Computed values

## CdTi2Mo (P4/mmm)
DFT-PBEsol results
theoretical electronic band gap: 0.00 eV

## triclinic FLuO$_3$Se (P$\bar{1}$)
DFT-PBEsol results
theoretical electronic band gap: 4.00 eV

## tetragonal BaCe$_4$Y$_4$ (I4/mmm)
MS1 results
theoretical electronic band gap: 0.00 eV

## monoclinic ordered ZnS$_{0.4}$Se$_{0.2}$Te$_{0.4}$ (C2/m)
DFT-HSE06 results
theoretical electronic band gap: 0.00 eV